Simulation summary

molybdenum mononitride in Pnma, Ti at the Mo position (Ti(Mo)) by r2SCAN meta-GGA -> Bader charge of Ti 1.73 e, magnetic moment of Ti 0.0 μB, relaxation volume -1.1 Å³, shortest Ti-N distance 2.12 Å, shortest Ti-Mo distance 2.65 Å
pristine Ru(0001), reaction SiMe2Cl2 → C2H5Cl2Si* + H* (by C-H scission; SiMe2Cl2 = dichlorodimethylsilane), A = 1.01 nm² per cell by r2SCAN+rVV10 (remark: not checked against measurements) -> reaction energy (from the separated reactants to the adsorbed products, with the surface annealed) -1.48 eV
a-SiO2 with a surface Si-CH3 concentration of 4.1 × 10¹⁴ cm⁻², etch step (*O)3Si(CH3) + HF(g) + NH3(g) → (*O)3SiF + CH4(g) + NH3(g) (HF replacing CH3, with NH3 as the proton's relay), initial d(Si-O) = 1.62, 1.64, 1.67 Å and d(Si-C) = 1.85 Å at the reacting Si, 1.85 Å bond broken, cell area 1.45 nm² by rev-vdW-DF2//r2SCAN+rVV10 (remark: not checked against measurements; one patch of a glass that a learned potential made; one site of one small amorphous model) -> co-adsorption energy of both molecules before reaction (negative if bound) -1.08 eV
a-Si4O5N2, reaction Si-O + HF → Si-F + H-O of one molecule with one Si-O bond, at one 1.65 Å bond picked for a low product, with the attacked Si bonded to 2 O and 2 N, and the leaving O to 2 Si at an angle of 91° to the bond, at the transition state by r2SCAN+rVV10 (remark: a learned potential made the glass; the attacked bond doesn't fully break) -> Bader charge of the attacked Si 3.12 e, Bader charge of the leaving O -1.57 e, Bader charge of the molecule's F -0.80 e, Bader charge of the transferred H 0.70 e
gaseous B(allyl)Me2, name: (allyl)dimethylborane by r2SCAN-D4//ωB97X-D3(BJ) (remark: not checked against measurements; the ion is at best metastable) -> adiabatic electron affinity -0.50 eV, anion vertical detachment energy 1.35 eV
dissociation of gaseous OsF into Os and F atoms by PBE0-D3(BJ)//ωB97X-D3(BJ) (remark: not checked against measurements; includes a large, rough spin-orbit shift) -> bond dissociation energy at 0 K 4.44 eV
the (10-12)[1-210] symmetric tilt grain boundary in hcp Re by RPBE (remark: the same calculation in r2SCAN missed its lab check) -> grain boundary energy 0.640 J/m²
tetragonal (P42/nmc) HfO2 with Ce on 6.25% of the cation sites, with the dopants filling adjacent cation planes in turn, normal to the polar phase's b axis, stress-free, Hf30Ce2O64 cell by DFT (PBEsol) (remark: the same calculation in r2SCAN+rVV10 missed its lab check; functionals disagree widely) -> mean static permittivity (at fixed strain) 79.0, lowest principal static permittivity (at fixed strain) 19.7, middle principal static permittivity (at fixed strain) 104.5, highest principal static permittivity (at fixed strain) 112.9
indium zinc oxide (amorphous, 1 In per 3 Zn), O atom (bonded to 2 In and 2 Zn at 1.99 to 2.19 Å), no defects, quench #4 by r2SCAN meta-GGA (remark: such values missed their lab check; a learned potential made the glass) -> quadrupole coupling C_Q of ¹⁷O 1.55 MHz, field-gradient asymmetry η 0.80
cubic diamond (carbon), substitutional Au dopant (Au(C)), charge q = 0, 2S = 3, n_def = 1×10²⁰ cm⁻³ by PBEsol (partly with r2SCAN force constants) + T-matrix and Boltzmann transport (remark: the same calculation in r2SCAN missed its lab check; leaves out scattering by the defect's spin or reorientation; from a small supercell, whose images affect the defect strongly) -> lattice thermal conductivity at 300 K (with only the defect's mass change) 492 W/(m K), lattice thermal conductivity at 300 K (with only the defect's force-constant change) 887 W/(m K)
gas-phase dissociation AsHEt⁺ → AsEt⁺ + H by ωB97M-V//ωB97X-D3(BJ) (remark: not checked against measurements) -> dissociation energy at 0 K 3.38 eV
otherwise H-covered Si(001)-2×1, reaction GeH3C4H9(g) → GeH2C4H9* + H* (dissociative adsorption) at the two atoms of one dimer (bare Si and bare Si), 2.36 nm² cell by r2SCAN+rVV10 -> change in the cell's outward dipole (at the transition state, from the surface before the step) 0.51 e Å, Hirshfeld charge of the reacting Ge atom (at the transition state) 0.34 e, Hirshfeld charge of the reacting H atom (at the transition state) -0.06 e, change in the cell's outward dipole (with the products adsorbed, from the surface before the step) 0.19 e Å
w-Al0.67Sc0.33N with Be at 12.5% of the metal sites and charge-balancing vacancies at 4.17% of the N sites, zero stress, one Al26Sc16Be6N46 special quasirandom structure (SQS) by DFT-LDA (remark: the same calculation in HSE06 missed its lab check) -> theoretical band gap (counting any defect levels) 1.39 eV
alpha-alumina in R-3c, H at the O position (H(O)), q = -1, H relaxed off-site to a vacancy–interstitial-like geometry, no electron–phonon scattering, defect density 1e20 cm⁻³ by r2SCAN + T-matrix and Boltzmann transport (remark: this method missed its lab check on dopants that give free carriers; the defect's scattering is probably a little low) -> mean phonon-defect scattering rate (2 THz) 1.5 ns⁻¹, mean phonon-defect scattering rate (3 THz) 10 ns⁻¹, mean phonon-defect scattering rate (4 THz) 170 ns⁻¹, mean phonon-defect scattering rate (6 THz) 160 ns⁻¹, mean phonon-defect scattering rate (8 THz) 160 ns⁻¹, mean phonon-defect scattering rate (12 THz) 160 ns⁻¹
amorphous Ga-Zn oxide (Ga:Zn = 5:1), O atom (bonded to 3 Ga; 3.58 Å from the defect) at interstitial H (charge +1; as a hydroxyl; nearest metals Ga at 2.3 Å, Ga at 2.4 Å, Ga at 2.5 Å, Ga at 2.5 Å and Ga at 3.1 Å) by r2SCAN meta-GGA (remark: not checked against measurements; a learned potential made the glass; without the cell's charged background, about 0.2 eV higher per unit of positive charge; with the core hole its sign may differ) -> initial-state O 1s binding-energy shift (relative to its element's mean in the defect-free film) 0.45 eV, initial-state O 1s binding-energy shift (relative to the same atom without the defect) 0.36 eV
N on O's site in amorphous InGaZnO4 of low density (5.24 g/cm³), at an O site originally bonded to Zn at 2.00 Å, In at 2.04 Å, In at 2.05 Å by r2SCAN meta-GGA (remark: a learned potential made the glass; not checked against measurements, and a related check on crystals missed; one site in one model) -> transition level above valence band (+1/-1) 0.75 eV
Ir(111) with 3.9 Cl per nm² on its terrace, etch step *IrCl3 + *Cl → IrCl4(g) (the Ir is an adatom, and takes Cl from the terrace), 1.02 nm² cell by rev-vdW-DF2//r2SCAN+rVV10 (remark: not checked against measurements; the open-shell product is less sure) -> overall barrier (largest rise from any state to a later one, desorption included) 4.48 eV
HCHO adsorbed on the ScSi (010) face terminated by scandium and silicon (c axis shortest, b axis longest) by RPBE//rev-vdW-DF2 (remark: the same calculation in rev-vdW-DF2 missed its lab check on binding energies) -> harmonic free energy of adsorption at 10 Pa (200 °C) -0.39 eV, harmonic free energy of adsorption at 10 Pa (300 °C) -0.13 eV, harmonic free energy of adsorption at 10 Pa (400 °C) 0.11 eV
O-vacancy defect in an a-In-Ga-O film composition of In:Ga = 1:2 (atomic) by HSE06 (relaxed in HSE06) (remark: a learned potential made the glass; not checked against measurements; only 15 of 32 sites gave a value; in r2SCAN it would probably ionise first at most sites; a larger cell would probably lower r2SCAN's barrier at most sites) -> standard deviation over sites of the lowest single-hop barrier (charge 0, the vacancy moves) 0.60 eV
gaseous Ti(OtBu)2, name: bis(tert-butoxo)titanium by ωB97M-V//ωB97X-D3(BJ) -> ground-state spin multiplicity 3
a-HfO2 with an OH site density of 6.7 sites/nm², reaction C3H7Cl2OSi* + H* → C3H8Cl2OSi at a full inhibitor layer of trichloro(propyl)silane (bound by Si(nPr)Cl3 + H* → SiC3H7Cl2* + HCl; 2.5 per nm²), A = 1.19 nm² per cell by ωB97M-V//r2SCAN+rVV10 (remark: r2SCAN+rVV10 missed its lab check on layers' densities and losses; one patch of a glass that a learned potential made) -> activation barrier 1.21 eV, reaction energy (to the adsorbed products) 1.12 eV, reaction energy (to the separated products) 2.79 eV, desorption energy of the gaseous product 1.67 eV
Rh(cyclo[C(CHCH3)CHCHCHCH]) adsorbed on Rh(111) by r2SCAN+rVV10//rev-vdW-DF2 (remark: the same calculation in rev-vdW-DF2 missed its lab check; the slab's lower magnetic state isn't used) -> formation energy (against Rh(s), CH4(g) and H2(g)) 6.78 eV
(2×1) Ge(100) with Cl on every dimer atom, one each, etch step Cl2(g) → Cl (held as an anion, near the surface but with no covalent bond to it) + Cl (on the site's own Ge and its neighbour Ge), with the surface's Ge-Ge parted (the first reaction of Cl2 near the Ge-Ge back bond of (*Ge)2(*GeCl)GeCl), surface area of 1.28 nm² per cell by r2SCAN+rVV10 (remark: the saddle covers only part of the step) -> Cl-Cl distance at the transition state (a bond that the reaction breaks) 2.10 Å, lower bound on the transition state's imaginary frequency 61 cm-1
gas-phase dissociative ionization e⁻ + YCl2(OEt) → YCl2⁺ + OEt + 2 e⁻ by PBE0-D3(BJ)//ωB97X-D3(BJ) (remark: not checked against measurements; a structure keeps a stray imaginary mode) -> thermochemical threshold energy at 0 K 11.40 eV
isolated Ge atom on a single MoS2 layer by DFT (PBEsol) (remark: not checked against measurements; functionals disagree on its spin) -> adsorption energy from the free atom (negative if bound) -1.444 eV
gas-phase reaction RuF5 → RuF4 + F by CCSD(T)//PBE0-D3(BJ) (remark: not checked against measurements) -> bond dissociation enthalpy at 298 K 232.3 kJ/mol
amorphous multicomponent oxide with In, Ga and Zn cations in a mole ratio of 1:3:2, O atom (bonded to 2 Ga and 1 Zn at 1.84 to 1.96 Å), no defects, quench #4 by HSE06 on r2SCAN geometries (remark: such values missed their lab check; a learned potential made the glass) -> quadrupole coupling C_Q of ¹⁷O 5.87 MHz
an interstitial O2 molecule in amorphous In-Ga-Zn oxide (In:Ga:Zn = 5:1:3) by HSE06 (relaxed in HSE06) (remark: a learned potential made the glass; not checked against measurements, and a related check on crystals missed; the sites that gave a value needn't be typical) -> standard deviation over sites beside voids of the effective correlation energy U 0.22 eV
two-atom system of uncharged Cl and I in free space, lowest-energy spin-unrestricted solution found by scalar-relativistic r2SCAN -> expectation value of S² (0.25 Å apart) 2.01, expectation value of S² (0.3 Å apart) 2.36, expectation value of S² (0.35 Å apart) 2.01, expectation value of S² (0.4 Å apart) 2.01, expectation value of S² (0.45 Å apart) 2.01, expectation value of S² (0.5 Å apart) 2.02
zinc blende Ge0.5Si0.5, Ca at the Si position (Ca(Si)), ordered structure, charge state -2, off-center Ca, free-carrier scattering neglected, defect concentration 1 × 10²⁰ cm⁻³ by r2SCAN + T-matrix and Boltzmann transport (remark: this method missed its lab check on dopants that give free carriers; the real, disordered material conducts heat much less well) -> reduction of the lattice thermal conductivity at 300 K 75 %, added thermal resistivity at 300 K 23 m K/kW
ScAl7N8 in Cm, Fe on Al's site, an ordered alloy, on the 2a site with 4 N neighbours at a mean 1.91 Å by r2SCAN meta-GGA -> distance from the Fe atom to its nearest neighbour, N (charge 0) 1.94 Å, displacement of the Fe atom from the lattice site (charge 0) 0.02 Å, distance from the Fe atom to its nearest neighbour, N (charge -1) 2.01 Å, displacement of the Fe atom from the lattice site (charge -1) 0.05 Å, distance from the Fe atom to its nearest neighbour, N (charge -2) 2.00 Å, displacement of the Fe atom from the lattice site (charge -2) 0.33 Å
cubic indium oxide, Re at the In position (Re(In)), ground-state configuration in each charge state by HSE06 hybrid DFT (remark: the supercell may bias an open shell's anisotropy; not checked against measurements) -> slope of the formation energy with tensile biaxial strain in the (001) plane (charge +1, Fermi level at the valence band top) 45 meV/%, slope of the formation energy with tensile strain under uniaxial stress along [110] (charge +1, Fermi level at the valence band top, minimum over orientations) 14 meV/%, slope of the formation energy with tensile strain under uniaxial stress along [110] (charge +1, Fermi level at the valence band top, maximum over orientations) 16 meV/%